{"formula": "an O vacancy with added H near the interface of amorphous SiO2 on amorphous InGaZnO4", "case": "3.1 Å into the amorphous InGaZnO4 from interface 2", "xc": "HSE06", "remark": "one site in one model; one charge is only metastable; the glass itself may hold the carrier; the passivant doesn't stay bonded at the defect; an unsure charge correction; its depth differs with its charge; this method missed its lab check", "E_t − E_v (+3/+2), a-InGaZnO₄ [eV]": 2.63}